formula, space group, system, functional, remark, result
Ga₂AlNAs₂, Cm, -, r2SCAN+SOC, doubtful: it includes the strain energy of another functional's geometry, formation energy per atom -0.46 eV atom⁻¹
ordered Zr₀.₅Ti₀.₅N (10-10), P-3m1, t_film = 3.6 Å, r²SCAN, -, work function φ 3.53 eV